Calculated properties

hydrolytic cleavage of the silicon–nitrogen bond of the SiCN model compound Si(OH)3-N(CH3)SiH3 by H2O in an aqueous medium, associative mechanism, in pure water, 3 extra water molecules treated explicitly by r2SCAN-D4/SMD//B3LYP-D4 (remark: this method missed its lab check; ωB97M-V's Si-N barriers are far below those from measured etch rates) => maximum Gibbs energy rise from the reactants or any minimum to a later transition state at 25 °C 69.9 kJ/mol, decadic logarithm of the Eyring–Polanyi rate per bond in s⁻¹ at 25 °C in neat water 0.5
a regular Si-N bond near the interface of Si3N4 on the polar faces of Al0.25Ga0.75N, 1.1 Å into the amorphous Si3N4 from interface 2, the N face, (000-1), of Al0.25Ga0.75N against Si3N4, total charge 0, reaction: Si-N + H2 → Si-H + H-N by r2SCAN+rVV10 (remark: one path at one site in one model; the bonds that change differ from those named; not checked against measurements) => Ea,fwd 2.39 eV, energy of the transition state relative to the final state 2.16 eV, reaction energy ΔEr (EFS − EIS) 0.23 eV
dissociation of adsorbed H2O into adsorbed OH and H on C6H6-precovered Mo(110) (1.7 C6H6 per nm²), surface cell area 1.75 nm² by optB88-vdW//rev-vdW-DF2 (remark: the same calculation in rev-vdW-DF2 missed its lab check on clean surfaces' barriers; any barrier to entering the layer is left out) => energy of the activated complex relative to the reactant in the gas phase -0.20 eV
baddeleyite-type hafnia, complex formed by a substitutional N impurity at the O site and a substitutional Mg impurity at the Hf site (NO–MgHf), charge 0, spin 1/2, on the O site with 3 Hf at a mean 2.08 Å, about C1 symmetry, nucleus: O with 3 Hf at 2.14 to 2.18 Å and 1 Mg at 2.29 Å, 2.67 Å from the atom with the most spin by r2SCAN on HSE06 geometries (remark: the sign means little, as η is near 1) => ¹⁷O CQ -0.94 MHz
gaseous SbCl2(NEt2), name: dichloro(diethylamido)antimony by CCSD(T)//ωB97X-D3(BJ) (remark: not checked against measurements) => vertical ionization potential 8.61 eV, AEA 1.42 eV, vertical detachment energy of the anion 2.94 eV
sp²-bonded a-BN, reaction B-N + H2 → B-H + H-N of one molecule with one B-N bond, at one 1.51 Å bond picked for a low transition state and for a low product, with the attacked B bonded to 3 N, and the leaving N to 3 B at angles of 105° and 135° to the bond, at the transition state by r2SCAN+rVV10 (remark: the glass is a bond-switching model) => partial charge (Bader) on the attacking H of the molecule -0.36 e, Bader charge on the transferred H atom 0.22 e
reaction in which Br2 in water oxidizes the aluminum–arsenic bond of the AlAs model cluster Al(OH)2(H2O)-AsH2, 3 addl. explicit H2O, 1 M etchant, alt. path (not lowest found), stepwise oxidation by ωB97M-V/C-PCM//B3LYP-D4 (remark: this method missed its lab check; rough, as a constrained structure stands in for a saddle; the metal has fewer neighbors than in many solids, so may react far more easily than its film; the metal may hold too few waters; ωB97M-V's barriers on metals are below measured ones) => maximum Gibbs energy rise from the reactants or any minimum to a later transition state at 25 °C 0.0 kJ/mol
amorphous In-Ga oxide (In:Ga = 3:1), In atom (bonded to 6 O at 2.14 to 2.40 Å), defect-free, quenched sample 5 by r2SCAN meta-GGA (remark: such values missed their lab check, which had only other elements; a learned potential made the glass) => nuclear quadrupole interaction constant C_Q(¹¹⁵In) 75 MHz, quadrupolar asymmetry 0.86
amorphous In-Zn oxide (In:Zn = 2:1), In atom (with a share of the trapped electrons; neighbours O at 2.04, 2.19 and 2.51 Å; nearest metal In at 2.88 Å; 2.97 Å from the defect) at an O vacancy holding one H (charge -1; as H on metal; the missing O was bonded to 3 In; nearest metals In at 1.8 Å, In at 2.0 Å, In at 3.0 Å, In at 3.5 Å and Zn at 3.5 Å) by r2SCAN ΔSCF (remark: not checked against measurements; a learned potential made the glass; it may ionize in a larger cell; metals trap two of the electrons, and in HSE06 such forms are almost never as stable as charge +1; includes a lasting rearrangement of the glass; without the cell's charged background, about 0.2 eV higher per unit of positive charge) => In 3d core-level binding energy shift relative to the In average in the defect-free film -0.47 eV
interstitial Sb in amorphous SiBCN containing 8% H, charge state +3, ground-state site in each structural model, averaged over models by r2SCAN meta-GGA (remark: the glass is a bond-switching model; the guest binds to a flaw of the glass in some cells) => Sb Bader charge 1.35 e, N↑ − N↓ 0.0 μ_B
(CH3)2NNH2 on Pt(111) by r2SCAN+rVV10//rev-vdW-DF2 (remark: the same calculation in rev-vdW-DF2 missed its lab check) => chemisorption or physisorption energy (negative if bound) -1.99 eV, formation energy referenced to gas-phase CH4, NH3 and H2 1.76 eV
individual NO molecule on an unsupported graphene monolayer containing a single-ring six-vacancy cluster with 6 N_C substitutions on its rim by rev-vdW-DF2 on r2SCAN+rVV10 geometries (remark: r2SCAN+rVV10 missed its lab check on the few such cases measured; may not be converged) => energy of the physisorbed state relative to the separated adsorbate and surface -0.500 eV
reaction (CH3)2NNH2* → N(CH3)2* + NH2* on Ir(111) precovered with 1.9 hfac per nm², 1.61 nm² cell, hfac: hexafluoroacetylacetonate by RPBE//rev-vdW-DF2 (remark: any barrier to entering the layer is left out) => energy of the activated complex relative to the reactant in the gas phase -0.07 eV
beta-Ga2O3 (C2/m), Be on Ga's site next to interstitial Li, charge 0, on the Ga site with 4 O at 1.84 to 1.87 Å by r2SCAN meta-GGA (remark: such values missed their lab check) => O 1s binding energy shift relative to defect-free bulk in the initial-state approximation (single atom 1.3 Å from the defect centre) -0.13 eV, O 1s binding energy shift relative to defect-free bulk in the initial-state approximation (single atom 2.1 Å from the defect centre) -1.02 eV, mean initial-state O 1s binding energy shift of 2 atoms at 2.2 Å from the defect centre, relative to the pristine crystal -0.42 eV, mean initial-state O 1s binding energy shift of 2 atoms at 2.8 Å from the defect centre, relative to the pristine crystal 0.11 eV, O 1s binding energy shift relative to defect-free bulk in the initial-state approximation (single atom 3.5 Å from the defect centre) -0.05 eV, O 1s binding energy shift relative to defect-free bulk in the initial-state approximation (single atom 3.8 Å from the defect centre) -0.04 eV
bare RuAl(110), surface Al atom (bonded to 6 Ru and 2 Al, and to C and Pt of the adsorbate; 0.2 Å above the adsorbate-free surface's top heavy atom) beside intact adsorbed Pt(MeCp)Me3, coverage 1.00 per nm² by r2SCAN ΔSCF on r2SCAN+rVV10 geometries (remark: its lab check passed, but had no case like this; partly dissociated, with a bond stretched by over 18%; its calibration, in a metal, may not carry over; at best metastable, as a reacted form is lower) => Al 2p3/2 core-level binding energy (CLBE, Fermi-level reference, aligned to one measured peak) 72.49 eV
Si-O hydrolysis step in acidic wet etching of SiO2 (modeled by the SiF3-OSiH3 cluster) with aqueous H3O⁺, etchant 1 mol dm⁻³, 1 additional explicit solvent water, associative mechanism by PBE0-D3(BJ)/SMD//B3LYP-D4 (remark: this method missed its lab check; with so few waters the barrier may be far off) => maximum Gibbs energy rise from the reactants or any minimum to a later transition state at 25 °C 109.6 kJ/mol, log10 k (Eyring, per bond, k in s⁻¹, 25 °C, 1 M etchant) -6.4